At the transition-state theory on ωB97M-V//r²SCAN+rVV10 level, the reaction OH* + triazole → C2H2N3* + H2O (triazole = 1,2,4-triazole) on OH-terminated amorphous SiO<sub>2</sub> (4.1 OH nm⁻²) (1.45 nm² supercell, gas pressure 10 Pa) (remark: r2SCAN+rVV10 missed its lab check on sticking probabilities; one patch of a glass that a learned potential made; the slab has a lower form) shows an Arrhenius activation energy of the surface reaction starting from the adsorbed state at 250 °C of 1.45 eV, a lg(k/s⁻¹) for the reaction starting from the adsorbed state, 250 °C of -2.5, a common logarithm of the rate coefficient for the reverse process (per second) at 250 °C of 6.7 and a log10 γ (γ = reaction probability per collision) at 250 °C of -8.7.

According to transition-state theory on HSE06-D3(BJ)//r²SCAN+rVV10, the reaction [C6H5N]H* + Hf(NMe2)4 → [C6H5N]Hf(NMe2)3* + HNMe2 (Hf(NMe2)4 = tetrakis(dimethylamido)hafnium) at a full inhibitor layer of aniline (bound by aniline + OH* → C6H6N* + H2O; 4.5 per nm²), less one molecule per cell, on amorphous Al2O3 with 7.2 OH per nm² (1.11 nm² cell, gas at 10 Pa) (remark: not checked against measurements; one patch of a glass that a learned potential made; the slab has a lower form; with estimated vibrations) has an Arrhenius activation energy of the surface reaction starting from the adsorbed state at 250 °C of 1.99 eV, a lg(k/s⁻¹) for the reaction starting from the adsorbed state, 250 °C of -10.2, a common logarithm of the rate coefficient for the reverse process (per second) at 250 °C of 8.9 and a log10 γ (γ = reaction probability per collision) at 250 °C of -22.3.

According to transition-state theory on rev-vdW-DF2//r²SCAN+rVV10, the reaction SiH2(NEt2)2 → C8H21N2Si* + H* (by C-H scission; SiH2(NEt2)2 = bis(diethylamino)silane) at a full inhibitor layer of butanethiol (bound by BuSH → C4H9S* + ½ H2; 5.9 per nm²) on clean (110) facet of Mo (1.54 nm² supercell, gas pressure 10 Pa) (remark: not checked against measurements; from a constrained structure, not a true saddle; with estimated vibrations) has an Arrhenius activation energy of the surface reaction starting from the adsorbed state at 250 °C of 5.04 eV, a lg(k/s⁻¹) for the reaction starting from the adsorbed state, 250 °C of -36.8 and a log10 γ (γ = reaction probability per collision) at 250 °C of -52.4.

According to transition-state theory on HSE06-D3(BJ)//r²SCAN+rVV10, the reaction [C2H3O2]* + Mo(C6H6)2 → [C2H3O2]Mo(C6H6)* + C6H6 at a full inhibitor layer of acetic acid (bound by AcOH + NH2* → C2H3O2* + NH3; 4.3 per nm²), less one molecule per cell, on amorphous Si3N4 with 4.3 NH2 and 4.3 NH per nm² (1.16 nm² cell, gas at 10 Pa) (remark: not checked against measurements; from a constrained structure, not a true saddle; its edge-sharing tetrahedra may be unusually reactive; one patch of a glass that a learned potential made; the slab has a lower form; the true top may be higher; with estimated vibrations) has an Arrhenius activation energy of the surface reaction starting from the adsorbed state at 250 °C of 0.74 eV and a lg(k/s⁻¹) for the reaction starting from the adsorbed state, 250 °C of 5.1.

At the transition-state theory on optB88-vdW//r²SCAN+rVV10 level, the reaction Zr(NMe2)4 → C8H23N4Zr* + H* (by C-H scission; Zr(NMe2)4 = tetrakis(dimethylamido)zirconium) at a full inhibitor layer of butanethiol (bound by BuSH → C4H9* + S* + ½ H2; 2.7 per nm²) on clean (110) facet of W (1.48 nm² supercell, gas pressure 10 Pa) (remark: not checked against measurements; with estimated vibrations) shows an Arrhenius activation energy of the surface reaction starting from the adsorbed state at 250 °C of 0.34 eV, a lg(k/s⁻¹) for the reaction starting from the adsorbed state, 250 °C of 4.7, a common logarithm of the rate coefficient for the reverse process (per second) at 250 °C of 8.0 and a log10 γ (γ = reaction probability per collision) at 250 °C of -6.0.

According to transition-state theory on rev-vdW-DF2//r²SCAN+rVV10, the reaction Hf(NO3)4 → HfN4O12* (with its ring open) at a full inhibitor layer of acetic acid (bound by AcOH → C2H3O2* + ½ H2; 6.7 per nm²) on clean (111) facet of Cu (1.48 nm² supercell, gas pressure 10 Pa) (remark: not checked against measurements; an unconfirmed saddle; the inhibitors move aside, over an unknown barrier; with estimated vibrations) has an Arrhenius activation energy of the surface reaction starting from the adsorbed state at 250 °C of 1.21 eV, a lg(k/s⁻¹) for the reaction starting from the adsorbed state, 250 °C of 1.4, a common logarithm of the rate coefficient for the reverse process (per second) at 250 °C of 0.1 and a log10 of forward reaction events per site per second at 250 °C, disregarding the reverse reaction of -7.8.

According to transition-state theory on rev-vdW-DF2//r²SCAN+rVV10, the reaction RuCpEt(CO)2 → Ru(C5H5)Et(CO)* + CO* (RuCpEt(CO)2 = dicarbonyl(cyclopentadienyl)(ethyl)ruthenium) at a full inhibitor layer of (dimethylamino)trimethylsilane (bound by SiMe3(NMe2) → SiC5H14N* + ½ H2; 1.9 per nm²) on clean (0001) facet of Ru (1.57 nm² supercell, gas pressure 10 Pa) (remark: not checked against measurements; from a constrained structure, not a true saddle; the inhibitors move aside, over an unknown barrier; the top may be a constrained point on the way into the layer; with estimated vibrations) has an Arrhenius activation energy of the surface reaction starting from the adsorbed state at 250 °C of 0.57 eV, a lg(k/s⁻¹) for the reaction starting from the adsorbed state, 250 °C of 6.6, a common logarithm of the rate coefficient for the reverse process (per second) at 250 °C of -8.1 and a log10 γ (γ = reaction probability per collision) at 250 °C of -8.0.

At the transition-state theory on ωB97M-V//r²SCAN+rVV10 level, the reaction O-H* + HfCp(NMe2)3 → O-Hf(C5H5)(NMe2)2* + HNMe2 (HfCp(NMe2)3 = (cyclopentadienyl)tris(dimethylamido)hafnium) at a full inhibitor layer of 2,2,6,6-tetramethyl-3,5-heptanedione (enol) (bound by Hthd + OH* → C11H19O2* + H2O; 1.7 per nm²) on OH-terminated amorphous HfO<sub>2</sub> (6.7 OH nm⁻²) (1.19 nm² supercell, gas pressure 10 Pa) (remark: not checked against measurements; from a constrained structure, not a true saddle; one patch of a glass that a learned potential made; with estimated vibrations) shows an Arrhenius activation energy of the surface reaction starting from the adsorbed state at 250 °C of 4.31 eV, a lg(k/s⁻¹) for the reaction starting from the adsorbed state, 250 °C of -33.4 and a log10 γ (γ = reaction probability per collision) at 250 °C of -45.1.